Computed values

[r²SCAN+rVV10] Tl2NpI2Cl4 (C2/m, no. 12): N_V (300 K) = 2.4e+20 per cm³, energy offset ΔE to the next same-spin valence band = 0.02 eV, ΔE to VB top of opposite spin = 0.29 eV
[r²SCAN] La2YRh4Ga3 (P-4m2, no. 115): plasma frequency = 2.98 eV, r.m.s. Fermi speed = 3.27 ×10⁵ m/s, ρ_0 × λ = 19.5 ×10⁻¹⁶ Ω m², min. plasma freq. = 2.81 eV, ω_p,max = 3.28 eV, product of resistivity and electron mean free path along the most favourable axis = 17.7 ×10⁻¹⁶ Ω m²